Simulation summary

BiNa₂O₆Ta in #146 | mBJ | mh* (harmonic average over directions): 3.313 mₑ
F₃Li₃O₃W in #146 | HSE06 hybrid DFT (remark: doubtful) | mh* (harmonic average over directions): 3.479 mₑ
Cd8S6TeSe in Pm | r2SCAN+D3(BJ)-ATM | mh* (harmonic average over directions): 0.392 mₑ
GeHfO₈SiZr in #119 | r2SCAN+D3(BJ)-ATM | mh* (harmonic average over directions): 2.764 mₑ | highest Γ-point phonon frequency of the simulation cell: 985.5 cm-1 | mixing enthalpy with respect to I4̄m2 HfZrGe₂O₈ and I4̄m2 HfZrSi₂O₈: 6.246 meV/atom
Ag₂BaHfS₄ in #23 | r2SCAN meta-GGA | mh* (harmonic average over directions): 0.439 mₑ | Hill-averaged shear modulus GH: 13.63 GPa | VRH-averaged elastic modulus E: 36.52 GPa | highest Γ-point phonon frequency of the simulation cell: 363.8 cm-1 | Poisson's ratio (Voigt–Reuss–Hill average): 0.340 | longitudinal wave speed cL in a polycrystal: 3.222 km s⁻¹
Be₂Li₃NaTe₄ in #8 | r2SCAN meta-GGA | mh* (harmonic average over directions): 0.500 mₑ | highest Γ-point phonon frequency of the simulation cell: 443.4 cm-1
Al₆As₃P₂Sb in #115 | HSE06 hybrid DFT (remark: doubtful) | mh* (harmonic average over directions): 0.413 mₑ
Zn2AlBiO6 in R3 | r2SCAN meta-GGA | mh* (harmonic average over directions): 2.151 mₑ
Au₂Cs₂Mg₂SSe₃ in #8 | r2SCAN meta-GGA (remark: doubtful) | mh* (harmonic average over directions): 0.550 mₑ
AlCrF₆ in #148 | HSE12s | mh* (harmonic average over directions): 3.502 mₑ | Hill-averaged shear modulus GH: 53.06 GPa | VRH-averaged elastic modulus E: 105.7 GPa | elastic stiffness coefficient c11: 96.34 GPa | elastic stiffness coefficient c12: -36.92 GPa | elastic stiffness coefficient c13: 26.01 GPa
I₄PbRb₂ in #12 | r2SCAN+SOC (remark: doubtful) | mh* (harmonic average over directions): 1.203 mₑ
Cd₂P₃SbSi₂ in #5 | r2SCAN+D3(BJ)-ATM | mh* (harmonic average over directions): 0.217 mₑ
Y4Te3SeF4 in Cm | GGA-PBEsol | mh* (harmonic average over directions): 0.293 mₑ | Hill-averaged shear modulus GH: 24.07 GPa | VRH-averaged elastic modulus E: 64.08 GPa | highest Γ-point phonon frequency of the simulation cell: 418.6 cm-1 | mixing enthalpy with respect to R3̄m YSeF and R3̄m YTeF: 5.641 meV/atom | Poisson's ratio (Voigt–Reuss–Hill average): 0.331
scheelite lutetium orthoniobate in #88 | r2SCAN meta-GGA | mh* (harmonic average over directions): 2.060 mₑ
HfO₃Zn in #148 | TASK (remark: doubtful) | mh* (harmonic average over directions): 1.638 mₑ
Sn2Si7Ge in Cm | HSE06 hybrid DFT | mh* (harmonic average over directions): 0.183 mₑ | mixing enthalpy with respect to C2/m SnSi₄ and C2/m SnGe₄: 6.405 meV/atom
Ba₂PbS₃SrTe in #6 | GGA-PBEsol (remark: doubtful) | mh* (harmonic average over directions): 0.577 mₑ
SrCdO2 in R-3m | HSE06 hybrid DFT (remark: doubtful) | mh* (harmonic average over directions): 0.961 mₑ
BrCl₃CsNa₂Rb in #8 | GGA-PBEsol (remark: doubtful) | mh* (harmonic average over directions): 1.458 mₑ
Ba₄SSr₂Te₅ in #8 | r2SCAN meta-GGA | mh* (harmonic average over directions): 0.455 mₑ | mixing enthalpy with respect to P3̄m1 Ba₂SrS₃ and P3̄m1 Ba₂SrTe₃: 26.08 meV/atom
CaS₆Sr in #81 | HSE06 hybrid DFT | mh* (harmonic average over directions): 1.257 mₑ | mixing enthalpy with respect to P4̄21m SrS₃ and P4̄21m CaS₃: 1.759 meV/atom
FrCsAgInCl6 in F-43m | PBEsol+SOC (remark: doubtful) | mh* (harmonic average over directions): 0.674 mₑ
Al₄HgSSb₄ in #160 | DFT-LDA (remark: doubtful: the gap is so narrow that the bands may be inverted) | mh* (harmonic average over directions): 0.140 mₑ
Cd₂Mg₂S₅SeZn₂ in #1 | r2SCAN+D3(BJ) | mh* (harmonic average over directions): 0.479 mₑ